DFT results

bare Ru(0001), reaction Ru(tmm)(CO)3 → Ru(tmm)(CO)2* + CO* (Ru(tmm)(CO)3 = tricarbonyl(trimethylenemethane)ruthenium) at a full inhibitor layer of trimethylamine (bound by NMe3 → C3H8N* + ½ H2; 3.2 per nm²), less one molecule per cell,, 1.57 nm² cell, gas at 10 Pa
functional: transition-state theory on r2SCAN+rVV10
remark: not checked against measurements; from a constrained structure, not a true saddle; the inhibitors move aside, over an unknown barrier; the top may be a constrained point on the way into the layer; with estimated vibrations
log10 of the prefactor of the reaction from the adsorbed state in s⁻¹ at 250 °C: 12.8
lg(k/s⁻¹) for the reaction starting from the adsorbed state, 250 °C: 7.5

clean (110) facet of W, reaction [C5H14NSi]* + Si2Cl6 → Cl* + [C5H14NSi]Si(SiCl3)Cl2* at a full inhibitor layer of (dimethylamino)trimethylsilane (bound by SiMe3(NMe2) → SiC5H14N* + ½ H2; 2.0 per nm²), 1.48 nm² cell, gas at 10 Pa
functional: transition-state theory on r2SCAN+rVV10
remark: not checked against measurements; an unconfirmed saddle; with estimated vibrations
log10 of the prefactor of the reaction from the adsorbed state in s⁻¹ at 400 °C: 11.8
lg(k/s⁻¹) for the reaction starting from the adsorbed state, 400 °C: 3.9

amorphous SiO2 with 4.1 OH per nm², reaction O-H* + MoOCl4 → O-MoCl4(OH)*, 1.45 nm² cell, gas at 10 Pa
functional: transition-state theory on r2SCAN+rVV10
remark: this method missed its lab check on sticking probabilities; one patch of a glass that a learned potential made; the slab has a lower form; with estimated vibrations
log10 of the prefactor of the reaction from the adsorbed state in s⁻¹ at 250 °C: 12.3
lg(k/s⁻¹) for the reaction starting from the adsorbed state, 250 °C: 5.8